First-principles data

At the harmonic transition-state theory on RPBE//rev-vdW-DF2 level, the reaction Ni(EtCp)* + H* → Ni* + EtCpH* on Si-terminated NiSi2(111) (EtCpH: 1-ethylcyclopentadiene) (remark: the path may rise further; only an estimate, as no saddle converged) shows a log10 of the forward rate constant in s⁻¹ at 200 °C, per site at unit coverages of 0.2, a log10 of the forward rate constant in s⁻¹ at 300 °C, per site at unit coverages of 2.5, a log10 of the forward rate constant in s⁻¹ at 400 °C, per site at unit coverages of 4.1 and a base-10 logarithm of the per-site reverse rate constant in s⁻¹ at 300 °C and unit coverages of 5.0.
According to RPBE//rev-vdW-DF2, MeC(NMe)2* + H2O* → MeC(NMe)(NHMe)* + OH* on Cu(111) (HMe-amd: N,N'-dimethylacetamidine, Me-amd: N,N'-dimethylacetamidinate) has an activation energy relative to the separately adsorbed reactants of 0.41 eV.